[OFR2] Ti2Co3Al [Cmmm]: density of states within about 0.2 eV of the Fermi level = 0.384 states/eV per atom, spin polarisation near the Fermi level = 92.97 %, largest spin moment on one atom = 0.923 μB
[AM05] Ti3Mn [Immm]: density of states within about 0.2 eV of the Fermi level = 0.929 states/eV per atom, mean Fermi velocity = 2.698 10⁵ m/s
[LDA] In4BSb5 [R3m]: density of states within about 0.2 eV of the Fermi level = 0.088 states/eV per atom
[TM] SnMoS4 [Cm]: density of states within about 0.2 eV of the Fermi level = 0.330 states/eV per atom
[vdW-DF2] ZrTiSe2Te2 [P3m1]: density of states within about 0.2 eV of the Fermi level = 0.423 states/eV per atom
[HSE06] Cr2InB [P63/mmc]: density of states within about 0.2 eV of the Fermi level = 0.404 states/eV per atom, spin polarisation near the Fermi level = 52.33 %, largest spin moment on one atom = 2.502 μB
[PBEsol] AgCu2 [I4/mmm]: density of states within about 0.2 eV of the Fermi level = 0.299 states/eV per atom, Drude plasma energy (mean over directions) = 8.545 eV, Drude plasma energy (in the basal plane) = 8.571 eV, Drude plasma energy (along c) = 8.493 eV, resistivity times mean free path, ρλ (mean over directions) = 7.605 10⁻¹⁶ Ω m², resistivity times mean free path, ρλ (in the basal plane) = 7.422 10⁻¹⁶ Ω m²
[WC+SOC] Mg2ScSn [P4/mmm]: density of states within about 0.2 eV of the Fermi level = 0.383 states/eV per atom, mean Fermi velocity = 6.247 10⁵ m/s
[AM05] Mo2Pb3Sb [Fmm2], with the lattice vectors of Mo2Sn3Sb: density of states within about 0.2 eV of the Fermi level = 0.569 states/eV per atom
[HSE06] Mg2TiZn6 [P6/mmm]: density of states within about 0.2 eV of the Fermi level = 0.459 states/eV per atom
[r²SCAN-L] Y2B3C [Imm2]: density of states within about 0.2 eV of the Fermi level = 0.232 states/eV per atom
[mBEEF] TiNi5P [P4/mmm]: density of states within about 0.2 eV of the Fermi level = 0.487 states/eV per atom
[HSE06] Au3Zn2Al [Cmmm], 2.5 GPa: density of states within about 0.2 eV of the Fermi level = 0.168 states/eV per atom
[HSE06] V8Pd [I4/mmm], at 4.5 GPa: density of states within about 0.2 eV of the Fermi level = 0.706 states/eV per atom
[LDA] Sr2NiCuSb2 [P-6m2]: density of states within about 0.2 eV of the Fermi level = 0.538 states/eV per atom
[PBEsol] ordered Zr0.75Hf0.25Si [Pm]: density of states within about 0.2 eV of the Fermi level = 0.249 states/eV per atom, shear modulus (Hill average) = 100.5 GPa, Young's modulus (Hill average) = 247.8 GPa, Poisson's ratio (Hill average) = 0.232, longitudinal speed of sound in a polycrystal = 6.491 km/s, transverse speed of sound in a polycrystal = 3.834 km/s